Calculated properties

| formula | symmetry | case | functional | remark | result |
|---|---|---|---|---|---|
| NbN | P-6m2 | point defect Al_N, rich limits set by the pure elements or spontaneous vacancies, ignoring other compounds | RPBE on r2SCAN geometries | not checked against measurements | E_sol(Al), Nb-rich, μ_Al = E_bulk(Al) 5.98 eV; E_sol(Al), N-rich, μ_Al = E_bulk(Al) 7.89 eV |
| isolated neutral Ba–Hg atom pair | - | lowest electronic state found, head-on collision, by centre-of-mass energy | scalar-relativistic ωB97M-V | not checked against measurements | r_min(E = 1000 eV) 0.786 angstrom; r_min(E = 3000 eV) 0.578 angstrom |
| SiCl2(CH3)2* dissociation into SiCl2CH3* and CH3* on Ir(111) | - | - | rev-vdW-DF2 | a lower path, on which other bonds change too, may exist; further bonds break past the saddle | dTS(C-Si), breaking bond 1.93 angstrom; magnitude of the imaginary vibrational wavenumber at the saddle point, slab kept rigid 155 cm-1; q_ads(TS), net Bader charge 0.12 e; ZPVE correction to the forward barrier height -0.08 eV |
| the gas-phase dissociation BBr2I⁻ → BBr2 + I⁻ | - | - | ωB97M-V//ωB97X-D3(BJ) | not checked against measurements | E_diss at 0 K 1.41 eV |
| SrRuO3/t-PbTiO3 (P4mm)/SrRuO3 (001) junction with RuO2-terminated electrodes at zero bias (short circuit) | - | 21 cation planes thick, ending in PbO, cubic perovskite SrRuO3 strained to fit the film, abrupt single-domain model | HSE06 band edges on the r2SCAN+rVV10 line-up | this method missed its lab check; carriers spilled into the film in r2SCAN+rVV10, so barriers and fields reflect a pinned band edge, not the interface | electron barrier Φe at the interface with negative bound polarization charge 1.85 eV; n-type Schottky barrier with polarisation pointing towards the interface 0.44 eV; hole barrier Φh at the interface with negative bound polarization charge 1.05 eV; p-type Schottky barrier with polarisation pointing towards the interface 2.46 eV |
| CH3N(CH3)CH2CHN(CH3)CH3 on Ni(111) | - | - | RPBE//rev-vdW-DF2 | the same calculation in rev-vdW-DF2 missed its lab check | formation energy referenced to gas-phase CH4, NH3 and H2 8.02 eV |
| CoSi | P213 | stoichiometric crystal | PBEsol + transition-state theory with r2SCAN vibrations | the same calculation in r2SCAN missed its lab check on diffusion in compounds; a lower path may exist | activation energy for net-transport (not tracer) diffusion of Si at 300 °C 2.93 eV |
| gaseous cyclo[C(CH2CH3)(SiI3)CHCHCHCH] | - | 10 Pa in 100 Pa of N2 | unimolecular rate theory on CCSD(T)//PBE0-D3(BJ) | the same calculation in ωB97M-V missed its lab check on main-group rates; faster routes may be missing | log k upper limit (base 10, k in s⁻¹) for total one-step unimolecular decomposition at 100 °C -18.6; log k upper limit (base 10, k in s⁻¹) for total one-step unimolecular decomposition at 200 °C -10.3; log k upper limit (base 10, k in s⁻¹) for total one-step unimolecular decomposition at 300 °C -4.8; log k upper limit (base 10, k in s⁻¹) for total one-step unimolecular decomposition at 400 °C -1.0; lower bound on the temperature at which the total one-step unimolecular decomposition rate reaches 0.01 s⁻¹ 370 °C |
| amorphous Ga-Zn oxide (Ga:Zn = 5:1) | - | Ga atom (bonded to 5 O; 3.21 Å from the defect) at an O vacancy (charge 0; the missing O was bonded to 3 Ga; nearest metals Ga at 1.4 Å, Ga at 1.5 Å, Ga at 2.1 Å, Ga at 3.2 Å and Ga at 3.3 Å) | DFT-r2SCAN | not checked against measurements; a learned potential made the glass; with the core hole its sign may differ | Ga 1s binding energy shift without final-state effects, relative to the Ga average in the defect-free film -0.57 eV; initial-state Ga 1s core-level binding energy shift relative to the same atom in the defect-free structure -0.59 eV |
| a-HfO2 slab with 6.7 surface OH per nm² | - | reaction O-H* + Hf(MeCp)2Me(OMe) → O-Hf(MeCp)2(OMe)* + CH4 (Hf(MeCp)2Me(OMe) = methoxo(methyl)bis(methylcyclopentadienyl)hafnium) at a full inhibitor layer of aniline (bound by aniline + OH* → C6H6N* + H2O; 4.2 per nm²), less one molecule per cell,, 1.19 nm² cell | r2SCAN+rVV10 | not checked against measurements; a surface atom is drawn up, over an unknown barrier; one patch of a glass that a learned potential made | ΔE_rxn (separated reactants → adsorbed products) -0.53 eV; energy of the separated products relative to the separated reactants -0.58 eV |
| Al/Ta co-substituted Pca2₁ HfO2 (Al on 3.12% of cation sites, Ta on 3.12% of cation sites) | - | stress-free, one quasi-random Hf30AlTaO64 cell, uniform polarization reversal with oxygen crossing the cation planes, through Pbcm | DFT (LDA) | not checked against measurements | ferroelectric switching energy barrier 158.4 meV per formula unit; reaction energy of polarization switching, E_final − E_initial, without dopant rearrangement -1.5 meV per formula unit; spontaneous polarisation along c, taken as half the switched charge 69.7 μC cm⁻² |
| Si(100)-(2×1):H with one H on each dimer atom | - | etch step (*Si)2(*SiH)GeF + HF(g) → (*Si)2GeF2 + *SiH2 (HF breaking the Ge-Si dimer bond; Ge in place of the reacting Si atom), 1.18 nm² cell | transition-state theory on HSE06-D3(BJ)//r2SCAN+rVV10 | r2SCAN+rVV10 missed its lab check on barriers | log10 r (r in s⁻¹ per free site) from the gas phase at 1 Torr, 25 °C -16.7; log10 r (r in s⁻¹ per free site) from the gas phase at 1 Torr, 250 °C -8.2; log10 r (r in s⁻¹ per free site) from the gas phase at 1 Torr, 600 °C -3.5; log10 of the unimolecular rate constant in s⁻¹ at 25 °C, adsorbed state to transition state -13.2; log10 of the unimolecular rate constant in s⁻¹ at 250 °C, adsorbed state to transition state -2.1; log10 of the unimolecular rate constant in s⁻¹ at 600 °C, adsorbed state to transition state 3.8 |
| acid hydrolysis of the Si–N bond in the silicon nitride cluster model Si(NH2)3-NHSiH3 by H3O⁺ in aqueous solution | - | 3 further explicit waters, etchant at 1 mol/L, associative path | LC-ωPBE-D3(BJ)/SMD//B3LYP-D4 | this method missed its lab check | ΔG(INT3, adduct) vs. separated reactants at 25 °C -27.9 kJ/mol; Gibbs free energy change at 25 °C from the separated reactants to transition state 4 (in which 3 H transfers occur) -20.8 kJ/mol; free energy of the adduct INT4 relative to the isolated reactants at 25 °C -100.4 kJ/mol; ΔG for forming the fifth intermediate, an adduct, from the separate reactants at 25 °C -60.0 kJ/mol; Gibbs energy of the sixth transition state relative to the separated reactants (H transfer, 25 °C) -57.6 kJ/mol; INT6 adduct free energy at 25 °C referenced to infinitely separated reactants -69.2 kJ/mol |
| a-Al2O3 slab with 7.2 surface OH per nm² | - | reaction O-H* + GaMe3 → O-GaMe2* + CH4 (GaMe3 = trimethylgallium), 1.11 nm² cell | rev-vdW-DF2//r2SCAN+rVV10 | not checked against measurements; one patch of a glass that a learned potential made; the slab has a lower form | ΔE_rxn (separated reactants → adsorbed products) -2.27 eV; energy of the separated products relative to the separated reactants -2.09 eV; gaseous product desorption energy 0.18 eV |
| amorphous InGaZnO4 of low density (5.24 g/cm³) | - | O atom (bonded to 1 Ga and 2 Zn; 2.81 Å from the defect) at interstitial H (charge -1; as H on metal; nearest metals Zn at 1.6 Å, Zn at 1.8 Å, Zn at 3.3 Å, Ga at 3.4 Å and Ga at 3.7 Å) | DFT-r2SCAN | not checked against measurements; a learned potential made the glass; usually not the lowest form at this charge; without the cell's charged background, about 0.2 eV higher per unit of positive charge; with the core hole its sign may differ | O 1s binding energy shift without final-state effects, relative to the O average in the defect-free film -0.39 eV; initial-state O 1s core-level binding energy shift relative to the same atom in the defect-free structure -0.15 eV |
| SrPtSb | P-6m2 | - | r2SCAN + Boltzmann transport with electron-phonon scattering | this method missed its lab check on Hall coefficients for a constant mean free path; without dispersion, so weakly bound layers or chains may lie too far apart; so anisotropic that a polycrystal's value can lie far from the mean | low-field ordinary Hall constant at 295 K for a field applied along the a direction (positive if hole-like) 2.59 ×10⁻¹⁰ m³/C; RH (ordinary, B → 0, B ∥ c, T = 295 K, negative if electron-like) 5.70 ×10⁻¹⁰ m³/C; ordinary Hall coefficient R0 in the weak-field limit at 295 K, averaged over directions (negative for electron-like carriers) 3.63 ×10⁻¹⁰ m³/C; 295 K Hall mobility calculated from directional means (phonon scattering only) 14 cm²/(V s) |